Simulation summary

formula; symmetry; functional; result
Hf2Zr4CoIn2; Amm2; PET-OMat-S (machine-learned potential); "GH 45.71 GPa; aggregate Young's modulus Y (VRH) 118.5 GPa; highest zone-center phonon frequency of the computed cell 208.7 cm⁻¹; enthalpy of mixing ΔH_mix from the P-62m end members Zr6CoIn2 and Hf6CoIn2 11.82 meV atom⁻¹; ν_VRH 0.296; polycrystalline P-wave velocity 4.246 km s⁻¹"
In2PSb; C2; PET-OMat-S+D3(BJ) (machine-learned potential); "GH 24.25 GPa; aggregate Young's modulus Y (VRH) 62.58 GPa; ν_VRH 0.291; Vickers hardness (empirical model) 3.661 GPa; polycrystalline P-wave velocity 3.935 km s⁻¹; polycrystalline shear wave velocity 2.138 km s⁻¹"
VCr2Co5; I4/mmm; SevenNet-0 (machine-learned potential); "GH 51.19 GPa; aggregate Young's modulus Y (VRH) 139.9 GPa; c11 268.8 GPa; c12 89.88 GPa; c13 162.1 GPa; c33 215.3 GPa"
TiRh2Si; I4/mmm; MACE-MPA-0 (machine-learned potential); "GH 66.88 GPa; aggregate Young's modulus Y (VRH) 182.3 GPa; c11 269.0 GPa; c12 226.1 GPa; c13 168.6 GPa; c33 333.6 GPa"
MgZnGeSiAs4; I-4; MACE-MPA-0+D3(BJ) (machine-learned potential); "GH 23.58 GPa; aggregate Young's modulus Y (VRH) 63.58 GPa; c11 95.36 GPa; c12 64.14 GPa; c13 60.71 GPa; c33 74.92 GPa"
IrAsTe; P21/c; GGA-PBEsol; "GH 83.27 GPa; aggregate Young's modulus Y (VRH) 210.1 GPa; ν_VRH 0.261; polycrystalline P-wave velocity 4.896 km s⁻¹; polycrystalline shear wave velocity 2.783 km s⁻¹; ΘD (elastic) 337.5 K"
Ba3Sr4; I4/mmm; PET-MAD-S 1.6 (machine-learned potential); "GH 4.10 GPa; aggregate Young's modulus Y (VRH) 10.78 GPa; c11 9.94 GPa; c12 9.41 GPa; c13 8.90 GPa; c33 14.61 GPa"
KRb4AuO2Te; P4/mmm; GGA-PBEsol; "GH 10.34 GPa; aggregate Young's modulus Y (VRH) 26.89 GPa; c11 40.95 GPa; c12 7.45 GPa; c13 13.68 GPa; c33 53.84 GPa"
Li3CdTi4Al4Ga4; Fmm2; MACE-MPA-0 (machine-learned potential); "GH 58.34 GPa; aggregate Young's modulus Y (VRH) 143.1 GPa; highest zone-center phonon frequency of the computed cell 415.5 cm⁻¹; enthalpy of mixing ΔH_mix from the Pmm2 end members CdTiAlGa and LiTiAlGa 7.947 meV atom⁻¹; ν_VRH 0.227; polycrystalline P-wave velocity 5.916 km s⁻¹"
RbMgCrF6; P312; GGA-PBEsol; "GH 16.89 GPa; aggregate Young's modulus Y (VRH) 44.11 GPa; c11 78.36 GPa; c12 36.55 GPa; c13 21.37 GPa; c33 44.89 GPa"
Ca9TeSe2C9; P-62m; MACE-MPA-0 (machine-learned potential); "GH 31.38 GPa; aggregate Young's modulus Y (VRH) 81.01 GPa; highest zone-center phonon frequency of the computed cell 1574 cm⁻¹; enthalpy of mixing ΔH_mix from the P-6m2 end members Ca3SeC3 and Ca3TeC3 0.776 meV atom⁻¹; ν_VRH 0.291; polycrystalline P-wave velocity 5.899 km s⁻¹"
Sc4RuPd3; P4/mmm; SevenNet-0 (machine-learned potential); "GH 15.63 GPa; aggregate Young's modulus Y (VRH) 45.01 GPa; c11 142.1 GPa; c12 111.7 GPa; c13 117.4 GPa; c33 140.5 GPa"
Ir10CoNi; Cm; PET-OMat-S (machine-learned potential); "GH 120.8 GPa; aggregate Young's modulus Y (VRH) 319.6 GPa; highest zone-center phonon frequency of the computed cell 213.5 cm⁻¹; enthalpy of mixing ΔH_mix from the Amm2 end members Ir5Co and Ir5Ni 3.021 meV atom⁻¹; ν_VRH 0.323; polycrystalline P-wave velocity 4.797 km s⁻¹"
NaLiB2C2; Pmm2; r²SCAN; "GH 111.5 GPa; aggregate Young's modulus Y (VRH) 267.9 GPa; enthalpy of mixing ΔH_mix from the P-6m2 end members NaBC and LiBC 36.25 meV atom⁻¹; ν_VRH 0.202; polycrystalline P-wave velocity 11.14 km s⁻¹; polycrystalline shear wave velocity 6.809 km s⁻¹"
Co3RuAg6Cu6; Pm; MACE-MPA-0 (machine-learned potential); "GH 43.02 GPa; aggregate Young's modulus Y (VRH) 115.2 GPa; highest zone-center phonon frequency of the computed cell 235.9 cm⁻¹; enthalpy of mixing ΔH_mix from the R-3m end members Co2Ag3Cu3 and Ru2Ag3Cu3 1.453 meV atom⁻¹; ν_VRH 0.339; polycrystalline P-wave velocity 4.326 km s⁻¹"
Sc5Te3; P63/mcm; PET-OMAD-S (machine-learned potential); "GH 26.56 GPa; aggregate Young's modulus Y (VRH) 71.16 GPa; c11 115.8 GPa; c12 67.85 GPa; c13 41.45 GPa; c33 133.3 GPa"
MgCu2SiS2TeSe; Cm; optPBE-vdW; "GH 23.72 GPa; aggregate Young's modulus Y (VRH) 62.65 GPa; highest zone-center phonon frequency of the computed cell 416.4 cm⁻¹; ν_VRH 0.321; polycrystalline P-wave velocity 4.630 km s⁻¹; polycrystalline shear wave velocity 2.378 km s⁻¹"
La6Ag2Zn; P-3m1; PET-MAD-S 1.6 (machine-learned potential); "GH 6.39 GPa; aggregate Young's modulus Y (VRH) 18.11 GPa; c11 46.14 GPa; c12 32.41 GPa; c13 26.44 GPa; c33 71.15 GPa"
Ca2Mn3ReO16; Cm; PET-OMAD-S+D3(BJ) (machine-learned potential); "GH 12.92 GPa; aggregate Young's modulus Y (VRH) 32.42 GPa; highest zone-center phonon frequency of the computed cell 1026 cm⁻¹; enthalpy of mixing ΔH_mix from the P-3m1 end members CaMn2O8 and CaRe2O8 1.308 meV atom⁻¹; ν_VRH 0.255"
Cu5Zn6; Immm; PET-OMAD-S (machine-learned potential); "GH 36.58 GPa; aggregate Young's modulus Y (VRH) 99.19 GPa; ν_VRH 0.356; polycrystalline P-wave velocity 4.424 km s⁻¹; polycrystalline shear wave velocity 2.092 km s⁻¹; ΘD (elastic) 299.4 K"
Rb2LiAlF6; P-3m1; SevenNet-l3i5 (machine-learned potential); "GH 7.48 GPa; aggregate Young's modulus Y (VRH) 20.21 GPa; c11 43.55 GPa; c12 15.20 GPa; c13 2.09 GPa; c33 78.48 GPa"
Cs2ZnCl5; P4/mmm; SevenNet-l3i5 (machine-learned potential); "GH 3.93 GPa; aggregate Young's modulus Y (VRH) 10.37 GPa; c11 14.93 GPa; c12 3.18 GPa; c13 8.84 GPa; c33 18.98 GPa"
Y2Sc2Cu4O4TeSe3; I4mm; SevenNet-0 (machine-learned potential); "GH 18.50 GPa; aggregate Young's modulus Y (VRH) 51.39 GPa; highest zone-center phonon frequency of the computed cell 535.6 cm⁻¹; enthalpy of mixing ΔH_mix from the P4mm end members YScCu2O2Se2 and YScCu2O2Te2 5.059 meV atom⁻¹; ν_VRH 0.389"
Mg3Zn4Se7; R3m; GGA-PBEsol; "GH 20.68 GPa; aggregate Young's modulus Y (VRH) 55.28 GPa; c11 90.49 GPa; c12 41.00 GPa"
AgGa2AsTe2; I-4m2; r²SCAN; "GH 21.88 GPa; aggregate Young's modulus Y (VRH) 57.76 GPa; ν_VRH 0.320; polycrystalline P-wave velocity 3.795 km s⁻¹; polycrystalline shear wave velocity 1.954 km s⁻¹; ΘD (elastic) 214.8 K"
Zr3In; P63/mmc; MACE-MPA-0 (machine-learned potential); "GH 35.92 GPa; aggregate Young's modulus Y (VRH) 96.00 GPa; c11 134.7 GPa; c12 88.76 GPa; c13 62.48 GPa; c33 184.1 GPa"
Rb3CrH6; Fm-3m; SevenNet-0 (machine-learned potential); "GH 12.37 GPa; aggregate Young's modulus Y (VRH) 30.17 GPa; c11 40.56 GPa; c12 6.63 GPa; c44 9.99 GPa; ν_VRH 0.220"
Sr5Sn2; C2/c; PET-OMat-S (machine-learned potential); "GH 8.03 GPa; aggregate Young's modulus Y (VRH) 21.26 GPa; ν_VRH 0.323; polycrystalline P-wave velocity 2.869 km s⁻¹; polycrystalline shear wave velocity 1.466 km s⁻¹; ΘD (elastic) 139.7 K"
AlGaBi2O8; Immm; MACE-MPA-0 (machine-learned potential); "GH 78.55 GPa; aggregate Young's modulus Y (VRH) 203.5 GPa; highest zone-center phonon frequency of the computed cell 613.7 cm⁻¹; enthalpy of mixing ΔH_mix from the Cmmm end members GaBiO4 and AlBiO4 1.405 meV atom⁻¹; ν_VRH 0.295; polycrystalline P-wave velocity 6.066 km s⁻¹"
Sr2NiF6; P-3m1; PET-OMat-S (machine-learned potential); "GH 32.19 GPa; aggregate Young's modulus Y (VRH) 84.96 GPa; c11 119.2 GPa; c12 47.40 GPa; c13 61.90 GPa; c33 128.2 GPa"
Ca2Ru3O8; C2/m; MACE-MPA-0 (machine-learned potential); "GH 35.82 GPa; aggregate Young's modulus Y (VRH) 97.44 GPa; ν_VRH 0.360; polycrystalline P-wave velocity 5.666 km s⁻¹; polycrystalline shear wave velocity 2.651 km s⁻¹; ΘD (elastic) 379.7 K"
barium gallate; Fd-3m; MACE-MPA-0 (machine-learned potential); "GH 25.12 GPa; aggregate Young's modulus Y (VRH) 70.50 GPa; c11 134.9 GPa; c12 114.9 GPa; c44 45.69 GPa; highest zone-center phonon frequency of the computed cell 650.7 cm⁻¹"